- the reaction MoF6* + Si* → MoF5* + SiF* on Si-terminated hexagonal MoSi2(10-11): RPBE//rev-vdW-DF2 (remark: this method puts whole depositions too far uphill; the surface itself rearranges) ΔE_rxn (species adsorbed separately) -0.62 eV
- reaction NH₃* + Cl* → NH₂* + HCl* on the Ru(0001) surface: rev-vdW-DF2 (remark: not checked against measurements) ΔE_rxn (species adsorbed separately) 1.83 eV
- amorphous SiO₂ with 4.1 OH/nm², reaction OH* + HCOOH → O2CH* + H2O, 1.45 nm² cell: HSE06-D3(BJ)//r2SCAN+rVV10 (remark: not checked against measurements; one patch of a glass that a learned potential made; other bonds change too; the slab has a lower form) adsorbed-product state energy with respect to the isolated reactants -0.45 eV, ΔE_rxn (separated reactants → separated products) 0.09 eV, by-product desorption energy 0.54 eV
- elementary step BH₃* → BH₂* + H* on O-covered Mo(110) with 8.0 preadsorbed O atoms per nm², 1.12 nm² cell: optB88-vdW//rev-vdW-DF2 (remark: not checked against measurements; the layer rearranges into a higher form than its reference, and a lower one may exist) ΔE_rxn (species adsorbed separately) -0.16 eV
- amorphous Si₃N₄ film surface with NH₂ and NH site densities of 4.3 and 4.3 nm⁻², respectively, reaction N-H* + AlHMe2 → N-AlMe2* + H2 (AlHMe2 = hydridodimethylaluminium), 1.16 nm² cell: ωB97M-V//r2SCAN+rVV10 (remark: not checked against measurements; its edge-sharing tetrahedra may be unusually reactive; one patch of a glass that a learned potential made; the gaseous product is hardly bound there; the slab has a lower form) adsorbed-product state energy with respect to the isolated reactants -1.20 eV
- surface decomposition of TaH₂* to TaH* + H* on the Si termination of TaSi₂(101̄2): rev-vdW-DF2 (remark: this method puts whole depositions too far uphill; the surface itself rearranges) ΔE_rxn (species adsorbed separately) 0.22 eV
- surface decomposition of CH₃C(CH)OH* to CH₃C(CH)O* + H* on the Si termination of CoSi₂(111): RPBE//rev-vdW-DF2 (remark: not checked against measurements) ΔE_rxn (species adsorbed separately) -0.73 eV
- reaction Ni(Me-amd)* → Ni* + Me-amd* on Si-terminated NiSi2(111), Me-amd: N,N'-dimethylacetamidinate: optB88-vdW//rev-vdW-DF2 (remark: this method puts whole depositions too far uphill) ΔE_rxn (species adsorbed separately) 0.41 eV
- 4H-SiC(0001), with one H on each top Si atom, etch step (*C)2SiH2 + H(g) → (*C)SiH2• + *CH (H• breaking the Si-C back bond, from the C side; once the site has reacted with 1 H2), 0.98 nm² cell: RPBE//r2SCAN+rVV10 (remark: not checked against measurements; on the hexagonally stacked one of this polytype's two terraces; other bonds change too) reaction energy ΔEr (product relative to isolated reactants) -0.33 eV
- reaction Mo((CH3)3CNH)((CH3)3CN)(NH2)* + H* → Mo((CH3)3CN)(NH2)* + (CH3)3CNH2* on Mo/N-terminated β-Mo2N(001): RPBE//rev-vdW-DF2 (remark: this method puts whole depositions too far uphill; the program warned about an electronic state) ΔE_rxn (species adsorbed separately) -0.27 eV
- otherwise H-saturated Si(001)(2×1) containing rebonded SB steps, reaction SiH2(g) → SiH2* (addition to dangling bonds; the Si atom bridges the two sites) at the two atoms of the upper terrace's last dimer (bare Si and bare Si), 4.73 nm² cell: r2SCAN+rVV10 (remark: not checked against measurements; a structure isn't fully relaxed) ΔE_rxn from the separated reactants to the product -3.82 eV
- clean Si(001)-(2×1) surface, reaction Ga (adatom) + Si (top layer) → Ga (top layer) + Si (adatom) (an adatom's exchange into the top layer), 2.36 nm² cell: r2SCAN+rVV10 (remark: not checked against measurements; a bare dimer is flat rather than buckled in some state) reaction energy 0.57 eV, reaction energy into the product at the optimal site identified 0.05 eV